Simulation summary

* HfO₂ (hafnia) [Pca2₁], La-Ta pair (La_Hf–Ta_Hf), charge -3, spin 1/2, about C1 symmetry, nucleus: Ta with 6 O at 2.00 to 2.39 Å and 1 Hf at 2.93 Å, part of the defect and with the most spin: HSE06 (remark: transition-metal guests' couplings missed their lab check; the electron may be partly the host's own; the orbital term is left out, and may be large; the isotropic part lacks core polarization; in a test radical the isotropic part was over 25% off the all-electron value) axial ¹⁸¹Ta hyperfine coupling b (A∥ = a + 2b) 44.5 MHz